DFT results

| Crystal | Space group | System | Method | Substitution energy [eV] |
|---|---|---|---|---|
| MoCoGa | F-43m | Re substituting for Mo, 1 in 8 | PET-OMat-S (machine-learned potential) | 0.64 |
| γ-TiAl | P4/mmm | Si substituting for Ti, 1 in 16 | hybrid DFT (HSE06) | 0.16 |